## Ge(100)-p(2×2) (bare surface, buckled dimers), (tert-butyl)phosphine adsorbed, 1.28 nm² surface unit cell
r2SCAN+rVV10 results
change in the cell's dipole moment on adsorption (positive if its positive end points outward): 0.69 e Å
zero-point correction to the adsorption energy: 0.04 eV
harmonic entropy of adsorption (250 °C, 1 bar): -172 J/(mol K)